First-principles data

Crystal & Space group & Case & Functional & Remark & Result \\
\hline
ScNiF6 & R-3 & at 3 GPa & r2SCAN & - & maximum atom-resolved spin moment 2.250 Bohr magnetons \\
Sn$_2$Au$_5$Ag & I4/mmm, tetragonal & - & HSE06 & - & atomic volume 19 A^3/atom \\
Sn$_3$FeRe$_2$ & Cmmm, orthorhombic & - & HSE12s & doubtful & atomic volume 20 A^3/atom \\
AuSr$_2$P & R3m, rhombohedral & - & MS2 & doubtful: it includes the strain energy of another functional's geometry & formation energy per atom -0.8 eV atom⁻¹ \\
ordered In$_{0.125}$Ga$_{0.375}$Al$_{0.5}$As & R3m, rhombohedral & using the InGa$_3$Al$_4$P$_8$ cell parameters & PBEsol & - & mean nearest-neighbour distance 2.373 Å; mean bond length between the As site and its 4 nearest neighbours 2.387 Å \\
CoPd5GeSi2 & Amm2 & - & MACE-MPA-0 (machine-learned potential) & - & lowest zone-centre optic mode frequency (negative when imaginary) 47.99 1/cm \\
ordered TiSi$_{0.5}$Ge$_{0.5}$ & Pmmm, orthorhombic & - & vdW-DF-cx & doubtful: it includes the strain energy of another functional's geometry & formation energy per atom -0.6 eV atom⁻¹ \\
Mg$_6$SiO$_8$ & Fm$\bar{3}$m, cubic & - & HSE06+BSE & - & refractive index at 589 nm including excitonic effects 1.773 \\
AlBN$_2$ & P3m1, trigonal & +0.5% isotropic strain within the (0001) plane & r2SCAN & - & cell length a 2.872 Å; c lattice constant 4.640 Å; density 3.297 g cm⁻³; mean nearest-neighbour distance 1.645 Å; shortest bond length from Al to its first coordination sphere 1.801 Å; first-shell Al bond distance (max.) 1.883 Å \\
ordered In$_{0.25}$Ga$_{0.75}$P$_{0.5}$As$_{0.5}$ & P$\bar{4}$m2, tetragonal & - & PET-OMAD-S (machine-learned potential) & - & bulk elastic modulus 67 GPa \\
AuLa$_3$S$_6$ & P$\bar{1}$, triclinic & -3.6% isotropic strain within the (001) plane & r2SCAN & - & lowest zone-centre optic mode frequency (negative when imaginary) 44.28 1/cm \\
Ba2CdGa2O6 & C2/m & - & HSE06 & - & lowest zone-centre optic mode frequency (negative when imaginary) -55.23 1/cm \\